DFT results

When Cd7Se3Te4 in R3m is calculated with r²SCAN, the hole conductivity effective mass (directional harmonic mean) is 0.262 m_e.
We ran r²SCAN on NaAlS2 in P-3m1 (remark: doubtful) and found that its hole conductivity effective mass (directional harmonic mean) is 0.819 m_e.
We ran r²SCAN on BiMg2SbSr in #63 (remark: doubtful) and found that its hole conductivity effective mass (directional harmonic mean) is 0.313 m_e.
When HfIn2O5 in #63 is calculated with PBEsol, the hole conductivity effective mass (directional harmonic mean) is 1.484 m_e, the G_VRH is 51.14 GPa, the VRH-averaged elastic modulus E is 138.5 GPa, the VRH Poisson's ratio is 0.354 and the polycrystalline longitudinal sound velocity is 5.643 km/s.